Simulation summary

## hafnium zirconate (P21, No. 4), Cu_Zr, chemically ordered alloy, growth conditions giving the lowest formation energy, Δμ(Cu) = -0.47 eV, Δμ(Zr) = -9.04 eV with respect to elemental Cu and Zr
r²SCAN with HSE06 band edges results
remark: not checked against measurements
formation energy at the VBM for charge state -3: 10.12 eV
formation energy (E_F = E_g/2): 0.67 eV

## 3C-carborundum, Mg_C, best-case growth conditions for incorporation, μ_Mg = -0.31 eV and μ_C = -0.59 eV with the elemental standard states as zero
r²SCAN with HSE06 band edges results
remark: not converged with the cell's size; not checked against measurements
formation energy at the VBM for charge state +1: 7.02 eV
formation energy at the VBM for charge state 0: 8.97 eV
formation energy at the VBM for charge state -1: 11.91 eV